Computed values

CdCl2 (R-3m, No. 166), nanosheet, 3-layer stack; DFT-LDA; conduction-band effective mass: 0.36 m0
HfSiO4 (I41/amd); DFT-LDA (remark: doubtful); conduction-band effective mass: 3.03 m0
In2SeS (P-3m1); PBE+D3(BJ); conduction-band effective mass: 0.10 m0
CsK3Ag4Ti2Te8 (Amm2); GGA-PBEsol (remark: doubtful); conduction-band effective mass: 1.40 m0
ZrSn3S8 (C2/m, No. 12); DFT-LDA (remark: doubtful: the gap is so narrow that the bands may be inverted); conduction-band effective mass: 0.48 m0
SnSiO4 (P2); r²SCAN; conduction-band effective mass: 0.55 m0
BiSbSe2Te (R3m, No. 160); r2SCAN+rVV10; conduction-band effective mass: 0.15 m0
SnBiSbTe4 (R-3m); LAK; conduction-band effective mass: 0.22 m0
GaBAsSb (R3m, No. 160); PBE+D3(BJ); conduction-band effective mass: 0.30 m0
Hf2SSe3 (Pm, No. 6), nanosheet, 3-layer stack; r2SCAN+D3(BJ); conduction-band effective mass: 0.39 m0
MgGe3O4 (P21/m, No. 11); WC; conduction-band effective mass: 0.42 m0
orthorhombic SiP2 (Pbam, No. 55), nanosheet, 2-layer stack; GLLB-SC; conduction-band effective mass: 0.26 m0
PdSeO3 (P21/m); rev-vdW-DF2 (remark: doubtful); conduction-band effective mass: 1.86 m0
Al4Sb3As (P-43m, No. 215); GGA-PBE; conduction-band effective mass: 0.17 m0
Ba6SiGeO10 (I-42m); vdW-DF; conduction-band effective mass: 0.60 m0
ScInO3 (R3c, No. 161); r²SCAN; conduction-band effective mass: 0.40 m0
BaSrZrTiO6 (F-43m, No. 216); GGA-PBEsol; conduction-band effective mass: 0.58 m0
Al6SbP2As3 (P31m); GGA-PBE; conduction-band effective mass: 0.16 m0
MgTaNbO6 (P42nm, No. 102); GGA-PBE; conduction-band effective mass: 1.36 m0
Cu2InAlO4 (P-3m1, No. 164); r2SCAN+D3(BJ)-ATM; conduction-band effective mass: 0.55 m0
Zn6Se2STe3 (P31m); GGA-PBEsol; conduction-band effective mass: 0.10 m0
B1 CdS; r²SCAN; conduction-band effective mass: 0.23 m0 [expt.: CdS (P63mc): electron mass = 0.2 m_e (300 K)]
Al2Ga4Se3S3, sheet; RPBE (remark: doubtful); conduction-band effective mass: 0.53 m0
Al4GeO8 (C2/m); GGA-PBEsol; conduction-band effective mass: 0.41 m0